Simulation summary

Task: estimate the DFT-r2SCAN result for a (010) slab of orthorhombic Sr3Cu2O5 [Immm, orthorhombic] (3.9 Å thick layer).
Answer: ionization potential 3.57 eV

Task: estimate the DFT (LDA) result for a (110) slab of tetragonal In2GeS [I-42d, tetragonal] (8.5 Å thick layer).
Answer: ionization potential 4.96 eV

Q: What does DFT-HSE06 give for the (110) surface of In2GeTe [I-42d] (9.0 Å film)?
A: The ionization potential is 4.92 eV.

Q: What does mTASK give for a (110) slab of monoclinic Ba2GeO2Te2 [P21/m, monoclinic] (9.3 Å thick layer)?
A: The ionization potential is 2.75 eV.

Task: estimate the rev-vdW-DF2 result for a (001) slab of monoclinic Pb2PdCl6 [P21/c, monoclinic] (16.1 Å thick layer).
Answer: ionization potential 6.25 eV

Q: What does DFT-PBEsol give for a (100) slab of tetragonal Cs2CuAuI6 [I4/mmm, tetragonal] (16.1 Å thick layer)?
A: The ionization potential is 5.74 eV.

Q: What does HISS give for a (11-20) slab of hexagonal MgZrSe2 [P63/mmc, hexagonal] (9.3 Å thick layer)?
A: The ionization potential is 3.70 eV.

Task: estimate the rVV10 result for a two-dimensional crystal of monoclinic SnPtO4 [C2/m, monoclinic] (2L).
Answer: ionization potential 7.54 eV

Q: What does DFT-r2SCAN give for a (001) slab of orthorhombic SnGe2 [Imma, orthorhombic] (9.0-Å-thick slab passivated with hydrogen)?
A: The ionization potential is 4.38 eV.

Q: What does r2SCAN+D4 give for a (110) slab of tetragonal GaAl4N5 [I4/m, tetragonal] (4.6 Å thick layer)?
A: The ionization potential is 5.33 eV.

Q: What does DFT-r2SCAN give for a (010) slab of monoclinic Ba2SrAl2As4 [C2/m, monoclinic] (8.3 Å thick layer)?
A: The ionization potential is 3.22 eV.

Q: What does DFT (LDA) give for a two-dimensional crystal of monoclinic SnGeS3 [P21/c, monoclinic] (2L)?
A: The ionization potential is 5.59 eV.

Task: estimate the DFT-HSE06 result for a (100) slab of tetragonal Cs4TeHI [I4mm, tetragonal] (8.5 Å thick layer).
Answer: ionization potential 2.85 eV

Task: estimate the DFT-PBEsol result for the (110) surface of Cs2Ga2As2O [C2/m] (3.8 Å film).
Answer: ionization potential 3.23 eV

Task: estimate the DFT-HSE06 result for a (100) slab of orthorhombic CaMgGe [Pnma, orthorhombic] (11.1 Å thick layer).
Answer: ionization potential 2.19 eV

Task: estimate the optB88-vdW result for a two-dimensional crystal of trigonal YGaI [P-3m1, trigonal] (1 ML).
Answer: ionization potential 4.09 eV

Task: estimate the DFT-r2SCAN result for the (010) surface of Ga2V2O7 [C2/m] (8.5 Å film).
Answer: ionization potential 5.17 eV

Task: estimate the DFT-r2SCAN result for a (100) slab of monoclinic CuSn2GaO4 [C2/m, monoclinic] (16.9 Å thick layer).
Answer: ionization potential 4.59 eV

Q: What does DFT-PBEsol give for a (010) slab of monoclinic Zn2SeTe [Cm, monoclinic] (8.3 Å thick layer)?
A: The ionization potential is 5.42 eV.

Q: What does DFT-r2SCAN give for a (001) slab of cubic LaFeF6 [Fm-3m, cubic] (12.8 Å thick layer)?
A: The ionization potential is 7.39 eV.

Task: estimate the DFT-HSE06 result for a (010) slab of monoclinic LaPbO2Cl [P21/m, monoclinic] (8.2 Å thick layer).
Answer: ionization potential 5.66 eV

Q: What does HISS give for the (001) surface of Sr2Pb [Pnma] (10.1 Å film)?
A: The ionization potential is 2.69 eV.

Q: What does WC give for a (10-11) slab of trigonal Ca3N2 (calcium nitride) [P-3m1, trigonal] (8.9 Å thick layer)?
A: The ionization potential is 2.47 eV.

Task: estimate the DFT (LDA) result for a (010) slab of monoclinic AgZnGaS3 [Cm, monoclinic] (9.5 Å thick layer).
Answer: ionization potential 5.97 eV